compound  symmetry  theory  net spin moment [μB per atom]
NiZnAl4  I4/mcm  DFT-r2SCAN  0.00
CaSc2Ti2Rh5  P4/mmm  DFT-r2SCAN  0.00